Formula & Space group & Functional & Remark & Result \\
\hline
Al3 Nb15 Sn2 (10$\bar{1}$7) surface & #148 & r2SCAN & - & γ$_{surf}$ 2.22 J m-2 \\
Co3 Fe4 Ni1 & #123 & r2SCAN & - & magnetization M 2.30 μB per atom \\
Cu3 O3 V1 & #194 & r2SCAN+U & the magnetic order is undecided & magnetization M 0.30 μB per atom \\
H5 Ir1 O4 Th3 & #127 & derived from the RPA on the volume (on r2SCAN's orbitals) & - & ρ$_{RPA}$ 10.78 g cm⁻³ \\